Simulation summary

| compound | symmetry | case | measured | functional | remark | ΔE<sub>f</sub> [eV per atom] |
|---|---|---|---|---|---|---|
| rhombohedral TlCdSbTe | R3m | - | - | PET-OMat-S (machine-learned potential) | - | -0.1 |
| monoclinic AgYCa<sub>2</sub>Se<sub>4</sub> | P2/m | - | - | DFT (PBEsol) | - | -1.6 |
| Ti2Te5S | Pm | - | - | r2SCAN+D3(BJ) | - | -0.7 |
| rhombohedral Al<sub>3</sub>ZnSc<sub>2</sub> | R-3m | - | - | SCAN | doubtful: it includes the strain energy of another functional's geometry | -0.5 |
| Rb5K3S4 | Pm | - | - | optB88-vdW | - | -1.2 |
| monoclinic Sr<sub>2</sub>SiF<sub>8</sub> | C2/m | - | - | WC | - | -3.6 |
| monoclinic Cu<sub>2</sub>AgFrTeSe | Cm | (1,1) superlattice | - | DFT (PBEsol) | - | -0.3 |
| cubic WV<sub>4</sub>Hf | F-43m | - | - | PET-OMat-S (machine-learned potential) | - | 0.0 |
| Cu2Ga2Se3Te | C2 | - | - | HSE06 hybrid DFT | - | -0.6 |
| monoclinic BaKBO<sub>3</sub> | C2/m | - | - | DFT-LDA | doubtful: it includes the strain energy of another functional's geometry | -2.8 |
| monoclinic SnGeSe<sub>2</sub> | Cm | - | - | r2SCAN meta-GGA | - | -0.3 |
| IrC2 | Immm | - | - | HSE06 hybrid DFT | - | 1.0 |
| ScNbO4 | Pnc2 | - | - | r2SCAN meta-GGA | - | -3.4 |
| monoclinic ZnSr<sub>2</sub>PAs | P2<sub>1</sub>/m | - | - | r2SCAN+D3(BJ) | - | -1.1 |
| rhombohedral Mg<sub>2</sub>Cd<sub>3</sub>STe<sub>4</sub> | R3m | - | - | r2SCAN meta-GGA | - | -0.8 |
| monoclinic Mn<sub>2</sub>Hg<sub>2</sub>S<sub>3</sub>Te | Pm | - | - | r2SCAN meta-GGA | - | -0.5 |
| orthorhombic ZnHg<sub>3</sub>Te<sub>4</sub> | Amm2 | - | - | HSE06 hybrid DFT | - | -0.4 |
| Ag2O3 | Fdd2 | - | formation enthalpy = 33.9 kJ/mol (298 K) | vdW-DF2 | - | -0.3 |
| tetragonal HgCu<sub>2</sub>SiSe<sub>4</sub> | I-42m | - | - | PET-OMAD-S (machine-learned potential) | - | -0.3 |
| orthorhombic ZnAu<sub>2</sub>SiS<sub>4</sub> | Pmn2<sub>1</sub> | - | - | HSE06 hybrid DFT | doubtful: it includes the strain energy of another functional's geometry | -0.4 |
| orthorhombic H<sub>5</sub>NI<sub>2</sub> | Imm2 | - | - | DFT-LDA | - | -0.6 |
| tetragonal Pd<sub>3</sub>Nb<sub>2</sub>Ta | P4/mmm | - | - | vdW-DF-cx | doubtful: it includes the strain energy of another functional's geometry | -0.3 |
| CaAuCd3 | I4mm | - | - | HSE06 hybrid DFT | - | -0.3 |
| monoclinic Nb<sub>2</sub>SrO<sub>6</sub> | C2/m | - | - | AM05 | - | -2.9 |